DFT results

[r²SCAN] hexagonal ScS (scandium monosulfide) (P63/mmc, No. 194), (11-20) surface, film thickness 5.4 Å: mean distance to the closest neighbouring atom = 2.468 Å, vertical distance between the film's topmost and bottommost nuclei = 3.832 Å, shortest interatomic distance = 2.413 Å
[r²SCAN] monoclinic iridium platinum germanide (IrPtGe2) (P21/m, No. 11), (001) surface, film thickness 12.4 Å: mean distance to the closest neighbouring atom = 2.476 Å, vertical distance between the film's topmost and bottommost nuclei = 11.23 Å, shortest interatomic distance = 2.456 Å